4H-SiC, substitutional cobalt on the silicon site (CoSi), 4H polytype, charge -1, spin 2, on the hexagonal site of Si, about Cs symmetry, nucleus: C with 3 Si at 1.84 to 1.85 Å and 1 Co at 2.00 Å, 2.0 Å from the atom with the most spin / r2SCAN on HSE06 geometries (remark: the ground state is unsure; in a test radical the isotropic part was over 25% off the all-electron value) / carbon-13 contact hyperfine coupling: 11.8 MHz / dipolar ¹³C hyperfine coupling constant T (A∥ = a_iso + 2T): 3.81 MHz